compound, symmetry, system, functional, remark, mean electron effective mass [electron masses]
FrK2AgAu2P2, C2/m, -, r2SCAN meta-GGA, doubtful, 0.27
SrAu2GeS2Se2, P2_12_12, P21212 order with 54% unlike pairs, DFT (PBEsol), -, 0.55
AsOF, Cc, "+3% biaxial strain in the (100) plane, other dimensions held", PBEsol+D3(BJ), -, 0.87
Ba3GeO4, P4/mmm, -, r2SCAN meta-GGA, -, 0.32
cesium rubidium lanthanum oxide (CsRbLa2O4), P-6m2, -, rMGGAC, -, 0.64
potassium mercury tin sulfide (K2HgSnS4), C2, -, rSCAN, -, 0.36
barium yttrium oxide (Ba3Y4O9), R3, -2% biaxial strain in the (10-10) plane, DFT (PBEsol), -, 0.55
cadmium zinc sulfide (CdZnS2), P3m1, -1% biaxial strain in the (0001) plane, DFT (PBEsol), -, 0.14
Cs2KZrOF5, I4mm, -, DFT (PBEsol), -, 0.48
C3H9ClSi, P21/m, +2% biaxial strain in the (100) plane, HSE06+D3, -, 0.55
hafnium zirconium titanium oxide (Hf2ZrTiO8), P-42m, +0.5% biaxial strain in the (001) plane, DFT (PBEsol), doubtful, 2.60
NbSeSH, R3m, "-4.5% uniaxial strain along [11-20], other dimensions held", TM, doubtful, 0.61